Calculated properties

| crystal | space group | functional | result |
|---|---|---|---|
| CaBi3O7 | Pnma | r²SCAN | mean atoms-in-molecules (AIM) charge on Ca 1.63 e; mean atoms-in-molecules (AIM) charge on Bi 2.20 e; mean atoms-in-molecules (AIM) charge on O -1.18 e |
| YbCd(OH)2Br2 | P3m1 | r2SCAN+rVV10 | mean atoms-in-molecules (AIM) charge on Yb 1.69 e; mean atoms-in-molecules (AIM) charge on Cd 1.19 e; mean atoms-in-molecules (AIM) charge on O -1.30 e; mean atoms-in-molecules (AIM) charge on H 0.58 e; mean atoms-in-molecules (AIM) charge on Br -0.72 e |
| Mg5RhAu4 | P4/mmm | r²SCAN | mean atoms-in-molecules (AIM) charge on Mg 1.61 e; mean atoms-in-molecules (AIM) charge on Rh -1.74 e; mean atoms-in-molecules (AIM) charge on Au -1.58 e |
| BaIn2Te4 | I4/m | r2SCAN+rVV10 | mean atoms-in-molecules (AIM) charge on Ba 1.52 e; mean atoms-in-molecules (AIM) charge on In 0.80 e; mean atoms-in-molecules (AIM) charge on Te -0.78 e |
| LaZrBi3 | Pbcm | r2SCAN+rVV10 | mean atoms-in-molecules (AIM) charge on La 1.47 e; mean atoms-in-molecules (AIM) charge on Zr 1.25 e; mean atoms-in-molecules (AIM) charge on Bi -0.91 e |
| ordered NiIn0.5Ga0.5 | P4/mmm | r²SCAN | mean atoms-in-molecules (AIM) charge on Ni -0.34 e; mean atoms-in-molecules (AIM) charge on In 0.34 e; mean atoms-in-molecules (AIM) charge on Ga 0.34 e |
| C10H15ClN4O2S | P-1 | r2SCAN+rVV10 | mean atoms-in-molecules (AIM) charge on C 0.39 e; mean atoms-in-molecules (AIM) charge on H 0.23 e; mean atoms-in-molecules (AIM) charge on O -1.18 e; mean atoms-in-molecules (AIM) charge on N -1.07 e; mean atoms-in-molecules (AIM) charge on S 0.03 e; mean atoms-in-molecules (AIM) charge on Cl -0.77 e |
| NdGa2Al2 | I4/mmm | r²SCAN | mean atoms-in-molecules (AIM) charge on Nd 1.39 e; mean atoms-in-molecules (AIM) charge on Ga -1.81 e; mean atoms-in-molecules (AIM) charge on Al 1.11 e |
| SrYRh4 | F-43m | r²SCAN | mean atoms-in-molecules (AIM) charge on Sr 1.24 e; mean atoms-in-molecules (AIM) charge on Y 1.70 e; mean atoms-in-molecules (AIM) charge on Rh -0.74 e |
| Sr2AgSn | P4/mmm | r²SCAN | mean atoms-in-molecules (AIM) charge on Sr 1.31 e; mean atoms-in-molecules (AIM) charge on Ag -1.19 e; mean atoms-in-molecules (AIM) charge on Sn -1.43 e |
| Ba3PdGa3 | Cmcm | r²SCAN | mean atoms-in-molecules (AIM) charge on Ba 1.06 e; mean atoms-in-molecules (AIM) charge on Pd -1.03 e; mean atoms-in-molecules (AIM) charge on Ga -0.72 e |
| SrLa2SbN | P4/mmm | r2SCAN+rVV10 | mean atoms-in-molecules (AIM) charge on Sr 1.27 e; mean atoms-in-molecules (AIM) charge on La 1.30 e; mean atoms-in-molecules (AIM) charge on Sb -1.99 e; mean atoms-in-molecules (AIM) charge on N -1.88 e |
| Ni21Si2B6 | Fm-3m | r²SCAN | mean atoms-in-molecules (AIM) charge on Ni 0.02 e; mean atoms-in-molecules (AIM) charge on Si 0.66 e; mean atoms-in-molecules (AIM) charge on B -0.29 e |
| C15H12BF4N3O | P-1 | r2SCAN+rVV10 | mean atoms-in-molecules (AIM) charge on C 0.19 e; mean atoms-in-molecules (AIM) charge on H 0.18 e; mean atoms-in-molecules (AIM) charge on B 2.52 e; mean atoms-in-molecules (AIM) charge on O -1.23 e; mean atoms-in-molecules (AIM) charge on N -0.94 e; mean atoms-in-molecules (AIM) charge on F -0.86 e |
| rutile CrO2 | - | r2SCAN+U | mean atoms-in-molecules (AIM) charge on Cr 2.09 e; mean atoms-in-molecules (AIM) charge on O -1.04 e |
| Mg2Pt2Al3 | C2/m | r²SCAN | mean atoms-in-molecules (AIM) charge on Mg 1.60 e; mean atoms-in-molecules (AIM) charge on Pt -3.85 e; mean atoms-in-molecules (AIM) charge on Al 1.50 e |
| GaNb2Te4 | P21/c | r2SCAN+rVV10 | mean atoms-in-molecules (AIM) charge on Ga 0.03 e; mean atoms-in-molecules (AIM) charge on Nb 1.11 e; mean atoms-in-molecules (AIM) charge on Te -0.56 e |
| Hf2Pd3Au3 | R32 | r²SCAN | mean atoms-in-molecules (AIM) charge on Hf 1.88 e; mean atoms-in-molecules (AIM) charge on Pd -0.53 e; mean atoms-in-molecules (AIM) charge on Au -0.72 e |
| CsScH2As2O8 | P-1 | r²SCAN | mean atoms-in-molecules (AIM) charge on Cs 0.91 e; mean atoms-in-molecules (AIM) charge on Sc 2.20 e; mean atoms-in-molecules (AIM) charge on H 0.64 e; mean atoms-in-molecules (AIM) charge on As 2.86 e; mean atoms-in-molecules (AIM) charge on O -1.26 e |
| Ag3GaS3 | P21/c | r²SCAN | mean atoms-in-molecules (AIM) charge on Ag 0.41 e; mean atoms-in-molecules (AIM) charge on Ga 1.31 e; mean atoms-in-molecules (AIM) charge on S -0.85 e |
| UAsSe | P4/nmm | r²SCAN | mean atoms-in-molecules (AIM) charge on U 1.77 e; mean atoms-in-molecules (AIM) charge on As -0.62 e; mean atoms-in-molecules (AIM) charge on Se -1.15 e |
| LaAuZn2Ge | I4mm | r²SCAN | mean atoms-in-molecules (AIM) charge on La 1.60 e; mean atoms-in-molecules (AIM) charge on Au -1.21 e; mean atoms-in-molecules (AIM) charge on Zn 0.20 e; mean atoms-in-molecules (AIM) charge on Ge -0.79 e |
| Sr3Au3Sn | C2/m | r²SCAN | mean atoms-in-molecules (AIM) charge on Sr 1.37 e; mean atoms-in-molecules (AIM) charge on Au -1.30 e; mean atoms-in-molecules (AIM) charge on Sn -0.21 e |
| RuPt5 | P4/mmm | r²SCAN | mean atoms-in-molecules (AIM) charge on Ru 0.42 e; mean atoms-in-molecules (AIM) charge on Pt -0.08 e |